{"formula": "Pb3Sn2CdTe6", "sg": "C2/m", "xc": "DFT-r2SCAN", "remark": "without LO-TO splitting", "maximum zone-center phonon frequency (no LO-TO splitting) [cm^-1]": 112}